1. m-zirconium oxide, Nb_Zr–Cl_O, charge +1, spin 1/2, on the O site with 3 Zr at a mean 2.09 Å, about C1 symmetry, nucleus: Cl with 1 Nb at 2.37 Å, 2 Zr at 2.45 to 2.62 Å and 3 O at 2.63 to 2.70 Å, part of the defect, 2.37 Å from the atom with the most spin: HSE06 hybrid DFT (remark: the isotropic part lacks core polarization; in a test radical the isotropic part was over 25% off the all-electron value) chlorine-35 hyperfine interaction principal value closest to zero -1.88 MHz, intermediate-magnitude principal value of the ³⁵Cl hyperfine tensor -5.83 MHz, largest-magnitude principal component of A(³⁵Cl) -8.46 MHz